Calculations on ScHfRh2 in Fm-3m with r2SCAN yield a volume of 16.9 Å³/atom.

Calculations on Mg2Zn2STe2Se in Pm (on the lattice of Cd2Zn2STe2Se) with HSE06 yield a calculated smallest direct gap of 1.752 eV.

Calculations on BiFe2O8Sb in Immm (+2.4% uniaxial strain along [100]) with BLYP yield a magnetic moment of 0.00 μB/atom.

With LDA, we obtain for Cd2HgS2Se in P1 (remark: doubtful: it includes the strain energy of another functional's geometry) a formation energy of -0.40 eV/atom.